Calculations on a Ga atom (neighbours O at 1.83, 1.83 and 1.86 Å; H at 1.63 Å; nearest metal Zn at 3.09 Å; 1.63 Å from the defect) at an O vacancy holding two H (charge 0; as two H on metals; the missing O was bonded to 1 Ga and 2 Zn; nearest metals Zn at 1.7 Å, Ga at 2.2 Å, Zn at 2.6 Å, Zn at 3.3 Å and Ga at 3.7 Å) in amorphous InGaZnO4 of low density (5.53 g/cm³) with HSE06 ΔSCF on r2SCAN geometries (remark: not checked against measurements; a learned potential made the glass; includes a lasting rearrangement of the glass) yield a Ga 2p chemical shift in binding energy, referenced to the average of all Ga sites in the defect-free film of -0.40 eV.